Q: What does DFT-LDA give for Mg4OSb2 (I4/mmm)?
A: The calculated E_g^dir is 0.849 eV.

Q: What does r²SCAN give for AgCdGaHgTe4 (I-4)?
A: The mass density is 6.296 g/cm³, the average distance from each atom to its closest neighbor is 2.713 Å, the a is 6.461 Å, the unit-cell parameter c is 12.65 Å, the average distance from Cd to its 4 nearest neighbors is 2.832 Å and the average distance from Hg to its 4 nearest neighbors is 2.840 Å.